compound	space group	system	method	remark	result
C19Cr2Fe3O19Sb2	P-1	-2% uniaxial strain along [010]	r2SCAN+rVV10	-	longest distance from C to its first shell of neighbours 1.148 Å; mean transverse strain 0.423 %
C5H8F4N2O	C2/c	at 0.5 GPa	r2SCAN+D3(BJ)	-	longest distance from C to its first shell of neighbours 1.543 Å; change in volume -3.432 %
C$_{28}$H$_{24}$N$_{2}$O$_{4}$S$_{4}$	P$\bar{1}$	under 0.5 GPa pressure	r2SCAN+D3(BJ)	-	longest distance from C to its first shell of neighbours 1.482 Å; change in volume -3.476 %
C12H4Cl4S4	P21/c	at 4 GPa	r2SCAN+D3(BJ)	-	longest distance from C to its first shell of neighbours 1.411 Å; change in volume -15.54 %
C$_{13}$H$_{10}$N$_{4}$Te$_{5}$	C2	under biaxial strain of -1.5% in the (010) plane	HSE06+D3	-	longest distance from C to its first shell of neighbours 1.414 Å
C$_{4}$H$_{8}$N$_{2}$O$_{2}$Se	P$\bar{1}$	under 1.5 GPa pressure	HSE06+D3	-	longest distance from C to its first shell of neighbours 1.394 Å; change in volume -8.865 %
Ge$_{10}$SiC	Cm	under 1 GPa pressure	DFT-r2SCAN	-	longest distance from C to its first shell of neighbours 2.210 Å; change in volume -1.211 %
C7H6N4S	P-1	at 1 GPa	r2SCAN+D3(BJ)	-	longest distance from C to its first shell of neighbours 1.481 Å; change in volume -6.821 %
C$_{20}$H$_{16}$Br$_{2}$	P$\bar{1}$	under biaxial strain of +1.5% in the (001) plane	HSE06+D3	-	longest distance from C to its first shell of neighbours 1.486 Å; strain normal to the (001) plane -1.406 %
C$_{13}$H$_{9}$NSe	P2$_{1}$2$_{1}$2$_{1}$	under 2 GPa pressure	r2SCAN+D3(BJ)	-	longest distance from C to its first shell of neighbours 1.444 Å; change in volume -10.94 %
C9H6CrO3	P21/m	at 3 GPa	HSE06+D3	-	longest distance from C to its first shell of neighbours 1.162 Å; change in volume -14.68 %
Hf2CN	C2/m	at 1.5 GPa	DFT-r2SCAN	-	longest distance from C to its first shell of neighbours 2.293 Å; change in volume -0.548 %
iodotrifluoromethane (CIF$_{3}$)	Cmc2$_{1}$	under biaxial strain of +1.5% in the (010) plane	HSE06+D3	-	longest distance from C to its first shell of neighbours 1.335 Å; strain normal to the (010) plane -0.634 %
C$_{23}$H$_{11}$F$_{5}$O$_{2}$S$_{2}$	P$\bar{1}$	under 0.5 GPa pressure	rVV10	-	longest distance from C to its first shell of neighbours 1.531 Å; change in volume -3.048 %
C13H12N2O2	P-1	+2.4% biaxial strain in the (001) plane, other dimensions held	HSE06+D3	doubtful: a label or description may not fit the structure that was computed	longest distance from C to its first shell of neighbours 1.517 Å
C$_{20}$H$_{14}$S$_{2}$	P2$_{1}$/c	under 4 GPa pressure	HSE06+D3	-	longest distance from C to its first shell of neighbours 1.475 Å; change in volume -17.42 %
C$_{6}$H$_{9}$N$_{3}$S$_{2}$	P2$_{1}$	under 1 GPa pressure	rVV10	-	longest distance from C to its first shell of neighbours 1.692 Å; change in volume -9.992 %
C$_{4}$HN$_{5}$	P2$_{1}$/c	under 2 GPa pressure	r2SCAN+D3(BJ)	-	longest distance from C to its first shell of neighbours 1.411 Å; change in volume -9.754 %
C$_{7}$H$_{11}$NO$_{5}$	P$\bar{1}$	uniaxially strained by -1% along [010]	r2SCAN+D3(BJ)	-	longest distance from C to its first shell of neighbours 1.400 Å; mean transverse strain 0.392 %
C$_{4}$F$_{12}$O$_{5}$Sb$_{2}$	C2/c	under 2 GPa pressure	r2SCAN+D3(BJ)	-	longest distance from C to its first shell of neighbours 1.340 Å; change in volume -11.67 %
dicobalt carbide (Co$_{2}$C)	Pnnm	uniaxially strained by +1.6% along [001]	DFT-r2SCAN	-	longest distance from C to its first shell of neighbours 1.899 Å; mean transverse strain -0.510 %
silver(I) dicyanamide (AgC$_{2}$N$_{3}$)	Pnma	under 2 GPa pressure	DFT-r2SCAN	-	longest distance from C to its first shell of neighbours 1.286 Å; change in volume -9.023 %
C8H8N2O2	C2/c	at 4.5 GPa	r2SCAN+D3(BJ)	-	longest distance from C to its first shell of neighbours 1.443 Å; change in volume -15.88 %
Ba$_{5}$YC$_{6}$	C2/m	uniaxially strained by +0.75% along [010]	DFT-PBEsol	-	longest distance from C to its first shell of neighbours 2.447 Å; mean transverse strain -0.341 %
C$_{18}$H$_{12}$Br$_{4}$	P$\bar{1}$	under 4 GPa pressure	r2SCAN+D3(BJ)	-	longest distance from C to its first shell of neighbours 1.431 Å; change in volume -18.16 %
C$_{9}$H$_{8}$BrNO	P$\bar{1}$	under 8 GPa pressure	r2SCAN+D3(BJ)	-	longest distance from C to its first shell of neighbours 1.488 Å; change in volume -21.99 %
Ru2Nb2C3	C2/m	+2% biaxial strain in the (010) plane	DFT-r2SCAN	-	longest distance from C to its first shell of neighbours 2.270 Å; strain normal to the (010) plane -1.501 %
C$_{20}$H$_{14}$N$_{2}$	P$\bar{1}$	-	HSE06+D3	-	longest distance from C to its first shell of neighbours 1.429 Å
C$_{10}$H$_{12}$O$_{8}$	P$\bar{1}$	under 1 GPa pressure	HSE06+D3	-	longest distance from C to its first shell of neighbours 1.498 Å; change in volume -6.385 %
C$_{7}$H$_{10}$O$_{5}$	P1	under 1 GPa pressure	r2SCAN+D3(BJ)	-	longest distance from C to its first shell of neighbours 1.499 Å; change in volume -6.703 %
carbon bisulfide (CS$_{2}$)	Pbcn	under 1 GPa pressure	HSE06+D3	-	longest distance from C to its first shell of neighbours 1.540 Å; change in volume -16.30 %
C$_{11}$H$_{24}$Cl$_{6}$Ga$_{2}$Te$_{2}$	P$\bar{1}$	-	HSE06+D3	-	longest distance from C to its first shell of neighbours 1.519 Å